DFT results

| crystal | space group | functional | net magnetization [μB per atom] |
|---|---|---|---|
| SrCuZnGaS4 | P31 | DFT-r2SCAN | 0.00 |